DFT results

Within r2SCAN, Hf2Ge in I4/mcm is found to have a ⟨q_Bader⟩(Hf) of 0.80 e and a ⟨q_Bader⟩(Ge) of -1.60 e.
Within r2SCAN+U shifted to the HSE06 gap, AlCrLi₄O₆ in C2 is found to have a computed onset energy in excess of the band gap Eg of 0.08 eV, a direct absorption onset at α = 10 μm⁻¹ of 2.31 eV, an α at 589 nm (direct transitions only) of 5.6 per μm and a η_max of an ideal 0.5 μm thick solar cell (direct transitions only) of 20.6 %.
Within r2SCAN shifted to the HSE06 gap, O₇OsTb₃ in Cmcm is found to have a refractive index along the a axis at 589 nm of 2.24, a refractive index at 589 nm for light polarized along b of 2.29 and a refractive index n in the crystallographic c direction at λ = 589 nm of 2.48.
Within r2SCAN, AsPrSe in P4/nmm is found to have a σ_abs/V for a small spherical nanoparticle in water at λ = 400–700 nm of 23 μm²/μm³ and a σ_abs/V for a small spherical nanoparticle in water at λ = 700–1350 nm of 4.6 μm²/μm³.
Within r2SCAN, filled beta-Mn-type Mo₃NRh₂ is found to have a reflectance at 450 nm of 66 %, a reflectance at 550 nm of 67 %, a reflectance at 633 nm of 68 % and a reflectance at 650 nm of 68 %.
H₆Na₃Rh in Pnma was studied in r2SCAN, where its ⟨q_Bader⟩(Na) equals 0.85 e, its ⟨q_Bader⟩(Rh) equals 0.08 e and its ⟨q_Bader⟩(H) equals -0.44 e.
Ba2Pb2Cu2TaO8Cl in P4/mmm was studied in HSE06, where its maximum absolute local magnetic moment on Cu (atomic-sphere integration) equals 0.70 Bohr magnetons.
Within HSE06, Br₅Rb₃Zn in Pnma is found to have a computed min. direct gap of 4.97 eV, a computed band-gap energy (incl. SOC) of 4.85 eV and a computed lowest direct energy gap with spin–orbit effects of 4.85 eV.